{"compound": "SnSi6C7", "space_group": "R3", "method": "PET-OMat-S (machine-learned potential)", "bulk modulus B0 [GPa]": 192}